Computed values

gas-phase dissociative ionization e⁻ + Se(NEt2)(OH) → Se(NEt2)⁺ + OH + 2 e⁻ | B2GP-PLYP-D3(BJ)//ωB97X-D3(BJ) (remark: not checked against measurements) | thermodynamic threshold energy at 0 K 9.91 eV